DFT results

| Crystal | Space group | Theory | Spectral width of the hyperbolic regime [eV] | Mean imaginary dielectric constant ε₂ due to interband transitions at wavelengths of 800 to 2500 nm |
|---|---|---|---|---|
| Sr2Ag4Sn3Bi | P-4m2 | r²SCAN | 0.00 | 34 |